Formula; Symmetry; Method; Remark; ΔHf [eV per atom]
TaRh; P2/m; DFT-PBEsol; -; -0.5
WPtS3Te; P3m1; DFT (LDA); doubtful: it includes the strain energy of another functional's geometry; -0.4